amorphous SiO2 with 4.1 × 10¹⁴ F atoms/cm², etch step (*O)2SiF2 + HF(g) → (*O)SiF3 + *OH (HF breaking the Si-O back bond; once the site has reacted with 1 HF), at the Si that starts bonded to F at 1.56, F at 1.57, O at 1.60 and O at 1.60 Å, whose 1.60 Å bond breaks, 1.45 nm² cell by transition-state theory on rev-vdW-DF2//r2SCAN+rVV10 (remark: r2SCAN+rVV10 missed its lab check on barriers; one patch of a glass that a learned potential made; one site of one small amorphous model; the surface is metastable, as it has a lower form) -> log10 of the rate of crossing the barrier in s⁻¹ (from the gas at 1 Torr, per free site, 25 °C) -10.2, log10 of the rate of crossing the barrier in s⁻¹ (from the gas at 1 Torr, per free site, 250 °C) -5.0, log10 of the rate of crossing the barrier in s⁻¹ (from the gas at 1 Torr, per free site, 600 °C) -2.2, log10 of the rate constant of crossing the barrier in s⁻¹ (from the adsorbed state, 25 °C) -4.5, log10 of the rate constant of crossing the barrier in s⁻¹ (from the adsorbed state, 250 °C) 2.5